First-principles data

Task: estimate the r²SCAN+rVV10 result for CuNiGe3O8 (space group Cm, monoclinic) (under biaxial strain of -2.25% in the (100) plane).
Answer: total magnetic moment per atom 0.23 Bohr magnetons per atom

Q: What does DFT-r2SCAN give for TaTiFe4 (space group F-43m) (remark: doubtful)?
A: The total magnetic moment per atom is 1.19 Bohr magnetons per atom.

Q: What does TPSS give for TiIrCoAl (space group F-43m, cubic) (with the lattice vectors of HfIrCoAl)?
A: The total magnetic moment per atom is 0.25 Bohr magnetons per atom.

Q: What does r²SCAN+rVV10 give for FePb (space group P6/mmm, hexagonal)?
A: The total magnetic moment per atom is 1.33 Bohr magnetons per atom.

Task: estimate the PBEsol+SOC result for Co4Al3Ge (space group P4/mmm, tetragonal) (under biaxial strain of -1% in the (001) plane).
Answer: total magnetic moment per atom 0.15 Bohr magnetons per atom

Q: What does DFT (LDA) give for Mn3HgTe4 (space group Pm, monoclinic) (remark: not the ground state)?
A: The total magnetic moment per atom is 1.84 Bohr magnetons per atom.

Q: What does LDA+SOC give for SrMoF6 (space group R-3, rhombohedral)?
A: The total magnetic moment per atom is 0.25 Bohr magnetons per atom.

Task: estimate the DFT-r2SCAN result for CrCo2GaC (space group P4/mmm).
Answer: total magnetic moment per atom 0.74 Bohr magnetons per atom

Q: What does PBEsol+U give for TmBi2O4Br (space group P4/mmm, tetragonal) (under biaxial strain of -1.5% in the (001) plane) (remark: doubtful: the run may have ended in a false, metastable or unconverged electronic or spin state)?
A: The total magnetic moment per atom is 0.25 Bohr magnetons per atom.

Q: What does r²SCAN+rVV10 give for K2FeGeTe4 (space group I-42m, tetragonal) (-0.5% [001] uniaxial strain)?
A: The total magnetic moment per atom is 0.50 Bohr magnetons per atom.

Task: estimate the DFT-HSE06 result for TaAgNiCu (space group I-4m2, tetragonal) (with the lattice vectors of TaRhNiCu).
Answer: total magnetic moment per atom 0.24 Bohr magnetons per atom

Task: estimate the DFT-r2SCAN result for RuCoPbO6 (space group P312, trigonal) (under an applied pressure of 8 GPa).
Answer: total magnetic moment per atom 0.33 Bohr magnetons per atom

Task: estimate the WC result for FeCo2Rh (space group I-4m2) (at 4 GPa).
Answer: total magnetic moment per atom 1.60 Bohr magnetons per atom

Task: estimate the DFT-PBEsol result for CrCdAlF6 (space group P312, trigonal) (remark: doubtful: it relaxed to a cell whose proportions differ from the given one's by over 8%).
Answer: total magnetic moment per atom 0.33 Bohr magnetons per atom

Task: estimate the PBEsol+SOC result for Sr2MnSnO6 (space group I4/m, tetragonal).
Answer: total magnetic moment per atom 0.30 Bohr magnetons per atom

Q: What does vdW-DF2 give for RhPd3 (space group I4/mmm)?
A: The total magnetic moment per atom is 0.57 Bohr magnetons per atom.

Q: What does r²SCANh give for Ca5VO6 (space group C2/m, monoclinic) (+1% [010] uniaxial strain) (remark: not the ground state)?
A: The total magnetic moment per atom is 0.25 Bohr magnetons per atom.

Task: estimate the PBEsol+SOC result for Hf2CrN (space group P-3m1).
Answer: total magnetic moment per atom 0.00 Bohr magnetons per atom

Task: estimate the DFT-PBEsol result for FePtRhGe (space group F-43m, cubic).
Answer: total magnetic moment per atom 0.79 Bohr magnetons per atom

Task: estimate the DFT-PBEsol result for CuCrO2 (space group Cmcm) (at 6 GPa).
Answer: total magnetic moment per atom 0.00 Bohr magnetons per atom

Task: estimate the DFT-r2SCAN result for Co2NiAl (space group P4/mmm) (-1% uniaxial strain along [110]).
Answer: total magnetic moment per atom 0.78 Bohr magnetons per atom

Q: What does MVS give for FeNbF6 (space group Fm-3m) (+0.5% biaxial strain in the (001) plane)?
A: The total magnetic moment per atom is 0.38 Bohr magnetons per atom.

Q: What does DFT-PBEsol give for Rh2Cu3 (space group R-3m, rhombohedral)?
A: The total magnetic moment per atom is 0.28 Bohr magnetons per atom.

Q: What does DFT (LDA) give for Zr2VAl3 (space group R-3m) (+2.4% uniaxial strain along [0001], other dimensions held)?
A: The total magnetic moment per atom is 0.00 Bohr magnetons per atom.

Task: estimate the DFT (LDA) result for YNiSb (space group P6_3/mmc, hexagonal) (with the lattice vectors of YNiAs).
Answer: total magnetic moment per atom 0.00 Bohr magnetons per atom

Q: What does TASK give for VSTe (space group P3m1, trigonal) (with the lattice vectors of SnSTe)?
A: The total magnetic moment per atom is 0.44 Bohr magnetons per atom.

Task: estimate the DFT-PBEsol result for Li2RuCl6 (space group R-3).
Answer: total magnetic moment per atom 0.22 Bohr magnetons per atom

Q: What does WC give for PdNi2Ga (space group P4/mmm, tetragonal)?
A: The total magnetic moment per atom is 0.19 Bohr magnetons per atom.

Q: What does DFT-HSE06 give for ReFeNi (space group P3m1, trigonal) (remark: not the ground state)?
A: The total magnetic moment per atom is 1.50 Bohr magnetons per atom.

Task: estimate the PBEsol+U result for double perovskite barium manganese tungstate (space group Fm-3m, cubic) (remark: not the ground state).
Answer: total magnetic moment per atom 0.50 Bohr magnetons per atom

Q: What does DFT-r2SCAN give for CoCu2 (space group P-3m1, trigonal)?
A: The total magnetic moment per atom is 0.57 Bohr magnetons per atom.

Task: estimate the DFT-r2SCAN result for paramontroseite vanadium(IV) oxide (space group Pnma, orthorhombic) ((001) plane strained biaxially by +2%, remaining dimensions unchanged).
Answer: total magnetic moment per atom 0.33 Bohr magnetons per atom